## MgCr5TeSe7 (R3m)
hybrid DFT (HSE06) results
magnetic moment: 1.14 Bohr magnetons per atom